Within BEEF-vdW, the Ge_Ni defect in ilmenite-type NiTiO3 (1 out of 8) (remark: not the ground state) is found to have a total spin magnetic moment of the cell of 12 μ_B and a maximum local spin moment of 1.427 μ_B.
The Sn_In defect (site 1 of 3) in monoclinic In6GaSb7 [C2/m, #12] (1 out of 18) was studied in r²SCAN, where its energy of substitution equals 0.16 eV.
The Cr_V defect in scheelite-type ScVO4 (1 out of 4) was studied in r²SCAN, where its lattice parameter a equals 4.841 Å, its unit-cell edge length c equals 10.65 Å, its average nearest-neighbor distance at the 4-coordinate dopant site equals 1.712 Å and its volume change per atom equals -0.121 %.
Within r²SCAN, monoclinic Ti6Si2CN2 [C2, #5] is found to have an E_form of -0.89 eV per atom.
Within GGA-PBEsol, the Au_Zr defect in orthorhombic perovskite CaZrO3 (1 out of 8) (remark: doubtful: two programs disagree under PBEsol) is found to have an energy of substitution of 11.15 eV.
Within r²SCAN, Hf2MoSi2 [P4/mbm] is found to have an atomic volume of 16.6 Å³/atom.
Within HSE, the (110) orthorhombic InGaAlP3 surface [Cmc2_1, #36] (3.9 Å thick) is found to have a mean nearest-neighbour distance of 2.325 Å, a slab thickness d between the centres of the outermost atoms of 3.215 Å and a closest atom–atom distance of 2.294 Å.
cubic Nb4Mn4Ni4AlGa3 [P-43m, #215] was studied in DFT-LDA, where its E_form equals -0.23 eV per atom.